the surface step Si3H8* + F* ⟶ SiH3SiH2SiH2* + HF* on RuSi(110) with the CsCl structure and mixed Ru/Si termination was studied in optB88-vdW//rev-vdW-DF2 (remark: the same calculation in rev-vdW-DF2 missed its lab check; an adsorbate has partly split; a lower minimum lies just before the saddle), where its activation energy relative to the separately adsorbed reactants equals 1.46 eV. gaseous BH(NEtMe)⁺ (singlet, cation of: (ethylmethylamido)hydridoboron) was studied in ωB97X-D3(BJ), where its B–H distance (center to ligand) equals 1.175 Å, its B–N distance equals 1.310 Å and its θ_H-B-N equals 178 degrees. Germanium substituting for silicon in β-Si3N4 (spin-1/2 center with charge -1, near-Cs symmetry) was studied in r²SCAN on HSE06 geometries (remark: this charge is never the stable one), where its total spin population on the Ge atoms equals 0.34 electrons, its total spin population on the N atoms equals 0.50 electrons and its total spin population on the Si atoms equals 0.16 electrons. bulk ZnO (P63mc) in which calcium occupies 6.25% of the zinc positions (impurity density 2.6×10²¹ cm⁻³) (periodic dopants in the neutral charge state, lattice vectors of the r2SCAN-relaxed undoped host, spin-orbit effects omitted) was studied in HSE06 on r²SCAN geometries (remark: not checked against measurements), where its scattering potential of the dopant for conduction electrons (product of cell volume and r.m.s. matrix element, wave vector change 0.60 Å⁻¹, 1.05 eV from the band edge) equals 42 eV Å³. Within HSE06-D3(BJ) on r²SCAN+rVV10 geometries, a 4-monolayer WS2 film stacked AbA, CaC, BcB, CbC from bottom to top (stacking order: bottom → top, anions: uppercase) (remark: not checked against measurements) is found to have a dipole potential step (upper vacuum relative to lower vacuum) of 97.8 mV and an out-of-plane 2D polarization (positive upward) of 0.866 pC/m. In substitutional at the Mo site of freestanding single-layer 2H-MoS2 was studied in rev-vdW-DF2 (remark: such values missed their lab check), where its double acceptor level (-1/-2) above Ev equals 1.93 eV, its double acceptor level (-1/-2) below Ec equals -0.20 eV and its ε(-1/-2) − E_vac equals -4.23 eV. Within r²SCAN ΔSCF on r²SCAN+rVV10 geometries, a Hf atom (in C9H24HfN3; bonded to 3 N, and to O of the surface) of the adsorbed product of the step O-H* + Hf(NEtMe)4 → O-Hf(NEtMe)3* + HNEtMe on OH/H-terminated Si(100)-(2×1) (one of each per dimer, all OH on the same side of the dimer row) (adsorbate coverage of 0.85 per nm²) (remark: not checked against measurements; the product may have lower forms; less sure, as electrons probably drifted into a level that the hole pulls down; less sure for a transition metal in a compound) is found to have a Hf 4f7/2 binding energy minus that of Hf coordinated to 4 N in gas-phase TEMAHf of -0.08 eV and a final-state (screening) part of the Hf 4f7/2 shift (relative to Hf bonded to 4 N in gaseous Hf(NEtMe)4) of -0.98 eV. an H at an O vacancy site in amorphous In Ga oxide with In and Ga in the atomic ratio 1:2 (charge +1, H coordinated by 2 Ga (1.72 Å, 1.82 Å), nearest-neighbour O of H at 2.31 Å) was studied in r2SCAN (remark: a learned potential made the glass; this method's wavenumbers just missed their lab check), where its wavenumber of the stiffest harmonic H mode equals 1510 cm-1 and its net Bader charge of H equals -0.54 e. the gas-phase dissociation VCl2 → VCl + Cl was studied in ωB97M-V//ωB97X-D3(BJ) (remark: not checked against measurements), where its 0 K bond dissociation energy equals 4.74 eV. Within ωB97M-V//ωB97X-D3(BJ), gaseous BCl(OH2) (name: aquachloroboron) is found to have an E(cation//cation) − E(cation//neutral) of -3.22 eV. An O atom (bonded to 2 Ga and 1 Zn; 3.28 Å from the defect) at an O vacancy (charge 0; the missing O was bonded to 1 In and 2 Ga; nearest metals In at 1.6 Å, Ga at 1.7 Å, Ga at 2.9 Å, In at 3.1 Å and Zn at 3.4 Å) in amorphous InGaZnO_x (In/Ga/Zn molar ratio 1/2/1) was studied in r2SCAN (remark: not checked against measurements; a learned potential made the glass; includes a lasting rearrangement of the glass; with the core hole its sign may differ), where its O 1s binding energy shift in the initial-state approximation, relative to the O mean in the pristine film equals -0.16 eV and its O 1s binding energy shift in the initial-state approximation, relative to the same atom without the defect equals -0.28 eV. Within HSE06-D3(BJ)//r²SCAN+rVV10, the etch step (*Ge)2Si(OH)2 + H2O(g) → (*Ge)Si(OH)3 + *GeH (H2O breaking the Si-Ge back bond; once the site has reacted with 1 H2O) on (100) surface of Si0.5Ge0.5 in the 2×1 reconstruction with one H at each end of every dimer (at the silicon atom that originally has 1.64 and 1.65 Å Si-O bonds and 2.38 and 2.39 Å Si-Ge bonds, losing the 2.38 Å bond, 1.22 nm² per cell) (remark: r2SCAN+rVV10 missed its lab check on barriers; one random arrangement of the alloy) is found to have a reaction barrier measured from the adsorbed initial state of 1.15 eV, a relative TS energy (separated reactants = 0) of 0.69 eV and a reverse barrier of 1.30 eV.